At the r2SCAN+rVV10 with HSE06 band edges level, a vacant Cd site in magnesium cadmium telluride (MgCdTe₂) in R3m (remark: further charges may be stable) shows a (-/2-) CTL above the VBM of 1.15 eV and a (-/2-) CTL below the CBM of 1.07 eV.